DFT results

crystal  symmetry  theory  density of states at the Fermi level [per eV per atom]
Ba2Hg3Sn  Cm, no. 8  r²SCAN  0.45
MgN6Y2Zr3  C2/m, no. 12  r²SCAN  0.20
SrEu2Al2Ge4  C2/m  r²SCAN  0.15
Sr3FeN3  P63/m  r²SCAN  0.029